Simulation summary

BaTe, slab cut parallel to the (110) plane, ~10 Å thick, outermost Ba replaced by Sr by DFT-LDA => electron affinity (EA) 3.00 eV
NaTaN2 [R-3m], (11-20) surface, 9.3 Å film by HSE06@PBE => electron affinity (EA) 1.91 eV
β-GaSe [P6_3/mmc], nanosheet, 2 monolayers by rev-vdW-DF2 => electron affinity (EA) 4.31 eV [experiment: GaSe (phase not stated): electron affinity = 3.35 eV]
SnSe2, nanosheet by HSE => electron affinity (EA) 5.14 eV
InN [F-43m], (110) surface, 12.5 Å film by r²SCAN => electron affinity (EA) 4.83 eV [experiment: InN (P63mc): electron affinity = 5.7 eV]
MoSe2, vanadium at the Mo position in a sheet, with 25% vanadium by PBEsol+U => electron affinity (EA) 5.31 eV
rhombohedral MgCd3ZnTe5(11-20) surface [R3m], film 6.8 angstroms in thickness by LAK => electron affinity (EA) 3.39 eV
rhombohedral PbHgSe2 [R3m], nanosheet, number of layers: 1 by DFT-LDA (remark: doubtful) => electron affinity (EA) 5.01 eV
trigonal Ga3AlIn2N6(10-10) surface [P31m], film 9.9 angstroms in thickness by optB88-vdW => electron affinity (EA) 4.26 eV
Sr2CaF6 [P-3m1], (11-20) surface, 7.9 Å film by HSE06@PBE => electron affinity (EA) 0.78 eV
monoclinic Sn2Pt2S3Se5 [Pm], nanosheet, 2 monolayers by HSE06@PBE (remark: doubtful) => electron affinity (EA) 4.65 eV
orthorhombic InAl2As3(010) surface [Imm2], film 6.2 angstroms in thickness by RPBE+D3 => electron affinity (EA) 4.73 eV